{"formula": "LuY2C6", "sg": "I4/mmm", "case": "wavelength: 633, thickness: 10", "xc": "PBE", "CIELAB yellow-blue coordinate b*": 32, "C*ab": 34, "flat-surface solar absorptance [%]": 15, "VLT of a 10 nm film [%]": 85, "bandwidth of hyperbolic dispersion [eV]": 0.20}
{"formula": "Li5PtBi2", "sg": "P-4m2", "case": "wavelength: 633, thickness: 10", "xc": "r2SCAN", "CIELAB yellow-blue coordinate b*": -9, "C*ab": 9, "flat-surface solar absorptance [%]": 57, "daylight transmittance at a film thickness of 10 nm [%]": 48, "bandwidth of hyperbolic dispersion [eV]": 0.00, "absolute reflectance anisotropy between polarizations at 633 nm [points]": 5}
{"formula": "Sr2AlSi2", "sg": "I4/mmm", "case": "wavelength: 555, thickness: 10", "xc": "PBEsol", "CIELAB yellow-blue coordinate b*": -2, "C*ab": 2, "flat-surface solar absorptance [%]": 43, "daylight transmittance at a film thickness of 10 nm [%]": 36, "bandwidth of hyperbolic dispersion [eV]": 0.00, "absolute reflectance anisotropy between polarizations at 555 nm [points]": 45}
{"formula": "LiInI", "sg": "P-1", "case": "wavelength: 633, thickness: 10", "xc": "r2SCAN+rVV10", "CIELAB yellow-blue coordinate b*": 1, "C*ab": 3, "flat-surface solar absorptance [%]": 40, "daylight transmittance at a film thickness of 10 nm [%]": 67, "bandwidth of hyperbolic dispersion [eV]": 2.91, "absolute reflectance anisotropy between polarizations at 633 nm [points]": 49}
{"formula": "Ni2SiP", "sg": "Pmn2_1", "case": "wavelength: 633, thickness: 10", "xc": "PBEsol", "CIELAB yellow-blue coordinate b*": 4, "C*ab": 5, "flat-surface solar absorptance [%]": 44, "daylight transmittance at a film thickness of 10 nm [%]": 26, "bandwidth of hyperbolic dispersion [eV]": 0.00, "absolute reflectance anisotropy between polarizations at 633 nm [points]": 4}
{"formula": "DyPd2In", "sg": "Fm-3m", "case": "wavelength: 633, thickness: 10", "xc": "PBEsol", "CIELAB yellow-blue coordinate b*": 17, "C*ab": 25, "flat-surface solar absorptance [%]": 35, "daylight transmittance at a film thickness of 10 nm [%]": 61, "bandwidth of hyperbolic dispersion [eV]": 0.00, "absolute reflectance anisotropy between polarizations at 633 nm [points]": 0}
{"formula": "Cu3S2", "sg": "P-42_1m", "case": "wavelength: 633, thickness: 200", "xc": "PBEsol", "CIELAB yellow-blue coordinate b*": -8, "C*ab": 8, "flat-surface solar absorptance [%]": 66, "daylight transmittance at a film thickness of 200 nm [%]": 3, "bandwidth of hyperbolic dispersion [eV]": 0.00, "absolute reflectance anisotropy between polarizations at 633 nm [points]": 2}
{"formula": "SrAl6Si4", "sg": "R-3c", "case": "wavelength: 350, thickness: 10", "xc": "PBEsol", "CIELAB yellow-blue coordinate b*": 1, "C*ab": 1, "flat-surface solar absorptance [%]": 18, "daylight transmittance at a film thickness of 10 nm [%]": 10, "bandwidth of hyperbolic dispersion [eV]": 0.00, "absolute reflectance anisotropy between polarizations at 350 nm [points]": 1}
{"formula": "RuOsBeO", "sg": "P3m1", "case": "wavelength: 633, thickness: 10", "xc": "r2SCAN", "CIELAB yellow-blue coordinate b*": -7, "C*ab": 7, "flat-surface solar absorptance [%]": 38, "daylight transmittance at a film thickness of 10 nm [%]": 15, "bandwidth of hyperbolic dispersion [eV]": 0.02, "absolute reflectance anisotropy between polarizations at 633 nm [points]": 1}
{"formula": "MgPd2Al", "sg": "Fm-3m", "case": "wavelength: 850, thickness: 10", "xc": "r2SCAN", "CIELAB yellow-blue coordinate b*": 30, "C*ab": 31, "flat-surface solar absorptance [%]": 23, "daylight transmittance at a film thickness of 10 nm [%]": 60, "bandwidth of hyperbolic dispersion [eV]": 0.00, "absolute reflectance anisotropy between polarizations at 850 nm [points]": 0}
{"formula": "PdAuCd2", "sg": "Fm-3m", "case": "wavelength: 633, thickness: 10", "xc": "PBEsol", "CIELAB yellow-blue coordinate b*": 31, "C*ab": 32, "flat-surface solar absorptance [%]": 22, "daylight transmittance at a film thickness of 10 nm [%]": 60, "bandwidth of hyperbolic dispersion [eV]": 0.00, "absolute reflectance anisotropy between polarizations at 633 nm [points]": 0}
{"formula": "PtZnSn", "sg": "F-43m", "case": "wavelength: 633, thickness: 10", "xc": "PBEsol", "CIELAB yellow-blue coordinate b*": 32, "C*ab": 33, "flat-surface solar absorptance [%]": 25, "daylight transmittance at a film thickness of 10 nm [%]": 56, "bandwidth of hyperbolic dispersion [eV]": 0.00, "absolute reflectance anisotropy between polarizations at 633 nm [points]": 0}
{"formula": "Li3Pd2Bi2", "sg": "R3m", "case": "wavelength: 633, thickness: 10", "xc": "PBEsol", "CIELAB yellow-blue coordinate b*": 26, "C*ab": 41, "flat-surface solar absorptance [%]": 33, "VLT of a 10 nm film [%]": 74, "bandwidth of hyperbolic dispersion [eV]": 0.00}
{"formula": "CaHgTl", "sg": "P-6m2", "case": "wavelength: 633, thickness: 10", "xc": "PBEsol", "CIELAB yellow-blue coordinate b*": 11, "C*ab": 14, "flat-surface solar absorptance [%]": 31, "daylight transmittance at a film thickness of 10 nm [%]": 33, "bandwidth of hyperbolic dispersion [eV]": 0.31, "absolute reflectance anisotropy between polarizations at 633 nm [points]": 2}
{"formula": "Sr4Cu3Ga", "sg": "P-6m2", "case": "wavelength: 555, thickness: 10", "xc": "PBEsol", "CIELAB yellow-blue coordinate b*": 15, "C*ab": 16, "flat-surface solar absorptance [%]": 34, "daylight transmittance at a film thickness of 10 nm [%]": 55, "bandwidth of hyperbolic dispersion [eV]": 0.00, "absolute reflectance anisotropy between polarizations at 555 nm [points]": 35}
{"formula": "Sn5Sb4Te3", "sg": "P3m1", "case": "wavelength: 633, thickness: 10", "xc": "r2SCAN", "CIELAB yellow-blue coordinate b*": -1, "C*ab": 2, "flat-surface solar absorptance [%]": 23, "daylight transmittance at a film thickness of 10 nm [%]": 12, "bandwidth of hyperbolic dispersion [eV]": 0.00, "absolute reflectance anisotropy between polarizations at 633 nm [points]": 1}
{"formula": "K2Lu3Zn6Ge4", "sg": "P-3m1", "case": "wavelength: 633, thickness: 10", "xc": "r2SCAN", "CIELAB yellow-blue coordinate b*": -5, "C*ab": 6, "flat-surface solar absorptance [%]": 52, "daylight transmittance at a film thickness of 10 nm [%]": 25, "bandwidth of hyperbolic dispersion [eV]": 0.40, "absolute reflectance anisotropy between polarizations at 633 nm [points]": 7}
{"formula": "NaPoI", "sg": "P4/nmm", "case": "wavelength: 633, thickness: 10", "xc": "PBE", "CIELAB yellow-blue coordinate b*": 2, "C*ab": 3, "flat-surface solar absorptance [%]": 36, "daylight transmittance at a film thickness of 10 nm [%]": 94, "bandwidth of hyperbolic dispersion [eV]": 2.90, "absolute reflectance anisotropy between polarizations at 633 nm [points]": 85}
{"formula": "LiSn", "sg": "Pm-3m", "case": "wavelength: 800, thickness: 10", "xc": "PBEsol", "CIELAB yellow-blue coordinate b*": 11, "C*ab": 11, "flat-surface solar absorptance [%]": 10, "daylight transmittance at a film thickness of 10 nm [%]": 40, "bandwidth of hyperbolic dispersion [eV]": 0.00, "absolute reflectance anisotropy between polarizations at 800 nm [points]": 0}
{"formula": "Ta2Si2CN4", "sg": "P-3m1", "case": "wavelength: 633, thickness: 10", "xc": "r2SCAN", "CIELAB yellow-blue coordinate b*": -7, "C*ab": 8, "flat-surface solar absorptance [%]": 51, "daylight transmittance at a film thickness of 10 nm [%]": 67, "bandwidth of hyperbolic dispersion [eV]": 1.56, "absolute reflectance anisotropy between polarizations at 633 nm [points]": 8}
{"formula": "SrTl7", "sg": "Fm-3m", "case": "wavelength: 532, thickness: 10", "xc": "PBEsol", "CIELAB yellow-blue coordinate b*": 0.00, "C*ab": 1, "flat-surface solar absorptance [%]": 18, "daylight transmittance at a film thickness of 10 nm [%]": 25, "bandwidth of hyperbolic dispersion [eV]": 0.00, "absolute reflectance anisotropy between polarizations at 532 nm [points]": 0}
{"formula": "Li6Cu8Cd15", "sg": "R-3m", "case": "wavelength: 633, thickness: 10", "xc": "r2SCAN", "CIELAB yellow-blue coordinate b*": 23, "C*ab": 24, "flat-surface solar absorptance [%]": 19, "daylight transmittance at a film thickness of 10 nm [%]": 51, "bandwidth of hyperbolic dispersion [eV]": 0.00, "absolute reflectance anisotropy between polarizations at 633 nm [points]": 3}
{"formula": "ScZrPt2", "sg": "P-3m1", "case": "wavelength: 633, thickness: 10", "xc": "PBEsol", "CIELAB yellow-blue coordinate b*": 25, "C*ab": 25, "flat-surface solar absorptance [%]": 39, "daylight transmittance at a film thickness of 10 nm [%]": 39, "bandwidth of hyperbolic dispersion [eV]": 0.00, "absolute reflectance anisotropy between polarizations at 633 nm [points]": 6}
{"formula": "umangite (Cu3Se2)", "case": "wavelength: 633, thickness: 200", "xc": "r2SCAN", "CIELAB yellow-blue coordinate b*": -9, "C*ab": 9, "flat-surface solar absorptance [%]": 66, "daylight transmittance at a film thickness of 200 nm [%]": 3, "bandwidth of hyperbolic dispersion [eV]": 0.00, "absolute reflectance anisotropy between polarizations at 633 nm [points]": 5}
{"formula": "rutile rhodium(IV) oxide", "case": "wavelength: 633, thickness: 200", "xc": "PBEsol", "CIELAB yellow-blue coordinate b*": -4, "C*ab": 9, "flat-surface solar absorptance [%]": 61, "daylight transmittance at a film thickness of 200 nm [%]": 0.0, "bandwidth of hyperbolic dispersion [eV]": 0.00, "absolute reflectance anisotropy between polarizations at 633 nm [points]": 14}
{"formula": "PdGaO2", "sg": "R-3m", "case": "wavelength: 633, thickness: 10", "xc": "r2SCAN+rVV10", "CIELAB yellow-blue coordinate b*": -4, "C*ab": 5, "flat-surface solar absorptance [%]": 59, "daylight transmittance at a film thickness of 10 nm [%]": 65, "bandwidth of hyperbolic dispersion [eV]": 0.89, "absolute reflectance anisotropy between polarizations at 633 nm [points]": 11}
{"formula": "ZnB2N2", "sg": "P-3m1", "case": "wavelength: 633, thickness: 10", "xc": "PBEsol", "CIELAB yellow-blue coordinate b*": 4, "C*ab": 14, "flat-surface solar absorptance [%]": 58, "VLT of a 10 nm film [%]": 49, "bandwidth of hyperbolic dispersion [eV]": 1.30}
{"formula": "Li5Ir2PdPt2", "sg": "P-6m2", "case": "wavelength: 633, thickness: 10", "xc": "r2SCAN+rVV10", "CIELAB yellow-blue coordinate b*": -5, "C*ab": 5, "flat-surface solar absorptance [%]": 38, "daylight transmittance at a film thickness of 10 nm [%]": 35, "bandwidth of hyperbolic dispersion [eV]": 0.74, "absolute reflectance anisotropy between polarizations at 633 nm [points]": 32}
{"formula": "ThC2 (thorium dicarbide)", "sg": "P3_121", "case": "wavelength: 633, thickness: 10", "xc": "r2SCAN+rVV10", "CIELAB yellow-blue coordinate b*": 25, "C*ab": 25, "flat-surface solar absorptance [%]": 31, "daylight transmittance at a film thickness of 10 nm [%]": 51, "bandwidth of hyperbolic dispersion [eV]": 0.00, "absolute reflectance anisotropy between polarizations at 633 nm [points]": 9}
{"formula": "KBaGe6", "sg": "P-6m2", "case": "wavelength: 633, thickness: 10", "xc": "r2SCAN+rVV10", "CIELAB yellow-blue coordinate b*": -3, "C*ab": 5, "flat-surface solar absorptance [%]": 49, "daylight transmittance at a film thickness of 10 nm [%]": 54, "bandwidth of hyperbolic dispersion [eV]": 1.04, "absolute reflectance anisotropy between polarizations at 633 nm [points]": 51}
{"formula": "CaCu4Al", "sg": "Cmmm", "case": "wavelength: 800, thickness: 10", "xc": "PBEsol", "CIELAB yellow-blue coordinate b*": 16, "C*ab": 16, "flat-surface solar absorptance [%]": 24, "daylight transmittance at a film thickness of 10 nm [%]": 48, "bandwidth of hyperbolic dispersion [eV]": 0.00, "absolute reflectance anisotropy between polarizations at 800 nm [points]": 12}
{"formula": "Cu3S8", "sg": "R-3", "case": "wavelength: 633, thickness: 200", "xc": "PBEsol", "CIELAB yellow-blue coordinate b*": -22, "C*ab": 26, "flat-surface solar absorptance [%]": 52, "daylight transmittance at a film thickness of 200 nm [%]": 4, "bandwidth of hyperbolic dispersion [eV]": 0.00, "absolute reflectance anisotropy between polarizations at 633 nm [points]": 3}